DFT results

crystal  symmetry  system  functional  remark  result
Pd6PbSb  C2/m  C2/m order  r²SCAN  -  density ρ 12.08 g/cm³; nearest-neighbor distance averaged over all atoms 2.828 Å; cell parameter a 11.45 Å; cell length b 8.102 Å; cell length c 9.060 Å; β (conventional cell) 108.4 deg
Hf-Zn-In-Pb compound Hf₆Zn₄InPb  #139  +2% biaxial strain in the (001) plane  r²SCAN  doubtful  strain energy Es 6.028 meV atom⁻¹